Simulation summary

* Zr2GeTe (space group R3m, #160): r2SCAN meta-GGA volume per atom 22.7 Å³/atom